Simulation summary

gas-phase dissociative ionization e⁻ + SiHMe2 → SiMe2 + H⁺ + 2 e⁻ by r2SCAN-D4//ωB97X-D3(BJ) (remark: not checked against measurements) => thermochemical threshold energy at 0 K 16.65 eV